DFT results

With PBE+D3(BJ), we obtain for TaWS4 (P-6m2) a density ρ of 7.543 g cm⁻³, an average nearest-neighbor distance of 2.437 angstrom, a length of lattice vector a of 3.228 angstrom, a unit-cell edge length c of 12.03 angstrom and an average of the 6 shortest interatomic distances from the W site of 2.422 angstrom. With DFT-PBE, we obtain for LuH2Cl (P6/mmm) a density ρ of 5.672 g cm⁻³, an average nearest-neighbor distance of 2.261 angstrom, a length of lattice vector a of 3.737 angstrom, a unit-cell edge length c of 5.143 angstrom and an average of the 6 shortest interatomic distances from the Lu site of 2.158 angstrom.